DFT results

We ran transition-state theory on HSE06-D3(BJ)//r²SCAN+rVV10 on the reaction O-SiH3* + H2O2 → O-SiH2(OH)* + H2O (oxidant's insertion; following O-H* + SiH3(NiPr2) → O-SiH3* + HNiPr2; the grafted Si is bonded to one O of the surface) on hydroxylated α-cristobalite SiO<sub>2</sub>(101) with 4.9 single silanols per nm² (periodic surface cell, 1.63 nm²) (remark: not checked against measurements) and found that its log₁₀ of the first-order rate constant for reaction from the adsorbed state, in s⁻¹, at 100 °C is -2.4 and its log₁₀ of the first-order rate constant for reaction from the adsorbed state, in s⁻¹, at 200 °C is 0.5.